Computed values

DFT (r2SCAN) run on (201) GeNdPd2 surface in Pnma (remark: on (201), next to Pd) finished: dissociation barrier of adsorbed H2S (r2SCAN) = 0.02 eV, DFT-r2SCAN energy of side-by-side H2S dissociation products = -1.50 eV